First-principles data

We ran HSE06@PBE on monoclinic SnOSe (space group Cm) (remark: doubtful: the step to a band edge, which was taken from another method's bands, may not hold here) and found that its calculated smallest direct gap is 0.411 eV. When trigonal ReSSe (space group P3m1) is calculated with PBE+D3(BJ), the energy of formation is -0.3 eV/atom. We ran PET-MAD-S 1.6 (machine-learned potential) on rhombohedral ordered GeS₀.₅Se₀.₅ (space group R3̄m) and found that its energy of formation is -0.2 eV/atom. When Cd3MnTe4 (space group Pmm2) (+1.5% biaxial strain in the (001) plane) is calculated with DFT-PBEsol, the volume is 33 Å³/atom.